{"formula": "monoclinic LaYAg₂Te₄", "sg": "P2₁, monoclinic", "xc": "r2SCAN", "direction-averaged hole mass m_h (harmonic mean) [m_e]": 0.482, "highest zone-center phonon frequency of the computed cell [cm-1]": 179.5, "mixing energy relative to YAgTe₂ and LaAgTe₂ in the P212121 structure [meV per atom]": 3.908}
{"formula": "Mo2Cu3Ag3", "sg": "Amm2", "case": "on the lattice of Mo2Ru3Ag3", "xc": "HSE06", "calculated energy band gap [eV]": 0.00}
{"formula": "Hf2S3Se", "sg": "Pm", "case": "-2.25% biaxial strain in the (100) plane, other dimensions held", "xc": "r²SCAN+D3(BJ)-ATM", "strain energy per atom [meV per atom]": 13.16, "mean in-plane stress (negative in compression) [GPa]": -4.199}
{"formula": "tetragonal Li₂LaAlO₄", "sg": "I-42m, tetragonal", "case": "(110) in-plane biaxial strain of +2.4%, no out-of-plane cell relaxation", "xc": "r2SCAN", "remark": "without LO-TO splitting", "highest-frequency Γ mode without LO–TO splitting [cm-1]": 670}